Simulation summary

- O-site F in amorphous Ga-Zn mixed oxide ([Ga]:[Zn] = 1:2), fluoride-type F with three Zn nearest neighbors (1.97, 2.06, 2.11 Å), defect in the +1 state: DFT (r2SCAN) (remark: a learned potential made the glass) highest harmonic vibrational frequency of the defect atoms (host fixed) 374 1/cm, q<sub>Bader</sub> of that F -0.78 e
- interstitial carbon near the interfaces of SiO<sub>2</sub> on the polar basal faces of 4H-SiC, 2.2 Å into the amorphous SiO2 from interface 2, the C face, (000-1), of 4H-SiC against SiO2, bonded to 2 O + 1 Si at charge +2, bonded to 1 O + 2 Si at charge -2, Fermi level at the VBM of 4H-SiC, against graphite: hybrid DFT (HSE06) (remark: one site in one model; not checked against measurements) formation energy of the +2 charge state 2.98 eV, formation energy of the -1 charge state 7.48 eV, formation energy of the -2 charge state 11.63 eV
- fcc Ir (Fm-3m), Mg on Ir's site next to a vacancy of Ir, in the lowest form on its migration path: DFT-PBEsol (remark: this method missed its lab check) relaxation volume -3.8 Å3
- gaseous Al(GeH3)Cl2⁺, doublet, cation of: dichloro(germyl)aluminium: ωB97X-D3(BJ) Al–Ge interatomic distance 2.755 Å, centre-to-ligand Al–Cl distance 2.028 Å, θ_Cl-Al-Cl 145 °, θ<sub>min</sub>(Cl–Al–Ge) 106 °, largest chlorine–aluminum–germanium bond angle 108 °
- bare TiSi<sub>2</sub>(001) in the C54 phase, reaction Hacac → acac* + H* (by O-H scission; Hacac = acetylacetone (enol)), cell footprint 1.57 nm², gas pressure set to 10 Pa: transition-state theory on r2SCAN+rVV10 (remark: this method missed its lab check on sticking probabilities; other bonds change too; the slab has a lower form) Arrhenius activation energy of the reaction from the adsorbed state at 250 °C 0.72 eV, log10 of the attempt frequency for reaction from the adsorbed state in s⁻¹ at 250 °C 12.0, log10 of the first-order rate constant for reaction of the adsorbed species, in s⁻¹, at 250 °C 5.1, common logarithm of the rate coefficient for the reverse process (per second) at 250 °C -0.1, log10 of the reactive uptake coefficient at 250 °C 0.0
- amorphous InGaZnO<sub>4</sub> with a low mass density of 5.53 g cm⁻³, In atom (with a share of the trapped electrons; neighbours O at 2.12, 2.18, 2.25 and 2.41 Å; nearest metal In at 2.84 Å; 1.97 Å from the defect) at an O vacancy holding one H (charge -1; as H on metal; the missing O was bonded to 4 In; nearest metals In at 1.9 Å, In at 2.0 Å, In at 2.5 Å, In at 2.7 Å and Ga at 3.6 Å): DFT (r2SCAN) (remark: not checked against measurements; a learned potential made the glass; metals trap two of the electrons, and in HSE06 such forms are almost never as stable as charge +1; includes a lasting rearrangement of the glass; without the cell's charged background, about 0.2 eV higher per unit of positive charge; with the core hole its sign may differ) initial-state In 1s binding energy relative to the average for indium in the defect-free film 0.18 eV, initial-state ΔBE(In 1s) vs. the same atom without the defect -0.04 eV
- electron-impact cracking of SiH<sub>3</sub>Cl gas to SiH<sub>3</sub>⁺ + Cl + 2e⁻: ωB97M-V//ωB97X-D3(BJ) (remark: not checked against measurements) thermochemical threshold at 0 K 12.67 eV
- wurtzite-structure Al<sub>0.67</sub>Sc<sub>0.33</sub>N with 16.7% of its cation sites occupied by La, (0001) film, equibiaxial strain +2%, one SQS realization, cell contents Al<sub>24</sub>Sc<sub>16</sub>La<sub>8</sub>N<sub>48</sub>: r2SCAN+rVV10 mean in-plane Born effective charge of Al (plane normal to c) 2.69 e, mean Born effective charge of aluminum parallel to the c axis 2.72 e, mean in-plane Born effective charge of Sc (plane normal to c) 3.05 e, mean Born effective charge of scandium parallel to the c axis 3.44 e, mean in-plane Born effective charge of La (plane normal to c) 3.88 e, mean Born effective charge of lanthanum parallel to the c axis 3.88 e
- hydroxylated monoclinic HfO<sub>2</sub>(-111) surface (2.3 terminal OH/nm², 2.3 bridging OH/nm²), C atom (bonded to 3 H and Ga; C-Ga 1.99 Å; one of 2 alike) of intact adsorbed GaMe3, coverage = 0.76/nm2: r2SCAN ΔSCF on r2SCAN+rVV10 geometries (remark: its lab check passed, but had no case like this) binding energy E<sub>b</sub> of the carbon 1s level with respect to the vacuum level of the surface without adsorbates (calibrated to one measured line) 288.34 eV
- Si0.5Ge0.5(100)-(2×1), with one Cl on each dimer atom, etch step (*Ge)2(*GeCl)SiCl + HCl(g) → (*Ge)2SiCl2 + *GeHCl (HCl breaking the Si-Ge dimer bond), at the Si that starts bonded to Cl at 2.04, Ge at 2.38, Ge at 2.39 and Ge at 2.46 Å, whose 2.46 Å bond breaks, 1.22 nm² cell: r2SCAN+rVV10 (remark: one random arrangement of the alloy) ΔZPE‡ (relative to the adsorbed state) -0.07 eV, ΔE<sub>ZPE</sub> of the transition state vs. separated reactants -0.04 eV, ZPE correction to the reactant adsorption energy 0.03 eV, vibrational zero-point correction to the product energy with respect to the infinitely separated reactants 0.06 eV
- interstitial O in amorphous In-Zn oxide (In:Zn = 2:1), at a site where it rests at charge 0 as a peroxide ion, with O bonded to In at 2.11 Å, In at 2.23 Å, and O bonded to Zn at 1.97 Å, In at 2.20 Å, Fermi level at the conduction band minimum, against ½O2: HISS (remark: a learned potential made the glass; not checked against measurements, and a related check on crystals missed; one site in one model) energy required to form the defect in charge state 0 0.52 eV, energy required to form the defect in charge state -2 -0.86 eV
- Y,Nb-codoped polar orthorhombic ZrO<sub>2</sub> (Pca2₁) with 6.25% Y and 6.25% Nb on the cation sites, fully relaxed, one Zr<sub>28</sub>Y<sub>2</sub>Nb<sub>2</sub>O<sub>64</sub> SQS, uniform switching through the tetragonal P4_2/nmc structure: r2SCAN+rVV10 (remark: not checked against measurements; probably an upper bound) ΔE<sub>sw</sub> (switching barrier) 30.9 meV per formula unit